First-principles data

## RhSb, (001)-oriented film, film thickness ~10 Å
DFT-LDA results
work function Φ: 4.87 eV

## Pd<sub>2</sub>Au<sub>2</sub>Ag<sub>3</sub>(100) surface (No. 12), 8.8 Å thick
DFT (PBEsol) results
remark: doubtful
work function Φ: 4.64 eV

## VNiGa<sub>2</sub>(110) surface (No. 123), 5.7 Å thick
r2SCAN meta-GGA results
remark: doubtful
work function Φ: 4.49 eV

## YSc<sub>2</sub>Ir<sub>3</sub>(110) surface (No. 123), 9.2 Å thick
DFT (PBEsol) results
work function Φ: 4.04 eV

## ZrNb<sub>2</sub>VN<sub>4</sub>(100) surface (No. 44), 5.9 Å thick
DFT (PBEsol) results
work function Φ: 3.77 eV

## MoPd<sub>2</sub>Au<sub>2</sub>(10-10) surface (No. 164), 4.8 Å thick
vdW-DF3-opt2 results
work function Φ: 5.19 eV

## SrAu<sub>2</sub>ZnSn(100) surface (No. 119), 11.0 Å thick
DFT (PBEsol) results
work function Φ: 3.88 eV

## Hf<sub>2</sub>NiZnN(100) surface (No. 129), 6.8 Å thick
DFT (PBEsol) results
work function Φ: 3.84 eV